DFT results

low-density amorphous structure of InGaZnO$_4$ at 5.24 grams per cubic centimetre, O atom (bonded to 3 In and 1 Zn; 3.27 Å from the defect) at an O vacancy holding one H (charge -1; as H on metal; the missing O was bonded to 2 In and 1 Ga; nearest metals Ga at 1.8 Å, In at 2.2 Å, In at 2.5 Å, Ga at 3.2 Å and In at 3.5 Å) by r2SCAN meta-GGA (remark: such values missed their lab check; a learned potential made the glass; metals trap two of the electrons, and in HSE06 such forms are almost never as stable as charge +1; includes a lasting rearrangement of the glass) => C_Q(¹⁷O) -0.82 MHz, η (EFG) 0.28